{"compound": "ScInS2", "space_group": "R-3m", "method": "G0W0 from r2SCAN (with r2SCAN's spin-orbit coupling added)", "calculated spin-orbit-corrected G0W0 minimum direct gap [eV]": 2.58, "smallest vertical gap minus band gap by single-shot GW including spin-orbit effects [eV]": 1.43}
{"compound": "Li₂MgGeSe₄(010) slab", "space_group": "Pmn2₁, no. 31", "method": "r2SCAN+rVV10", "ionization energy [eV]": 5.93}
{"compound": "sodium disilicate", "space_group": "Pbcm, no. 57", "method": "r²SCAN", "formation energy per atom [eV atom⁻¹]": -2.71, "observed": "Na2Si2O5 (phase not stated): formation enthalpy -590.78 kcal/mol (single crystal, 298.15 K, HF solution calorimetry)"}
{"compound": "CsTa₂₄Si₆Te₂₄", "space_group": "P4/m, no. 83", "method": "r2SCAN+rVV10", "ρ_calc [g/cc]": 8.13, "energy above the convex hull of competing phases [meV/atom]": 7, "energy of cohesion [eV atom⁻¹]": 5.87, "electronic DOS g(EF) [per eV per atom]": 0.12}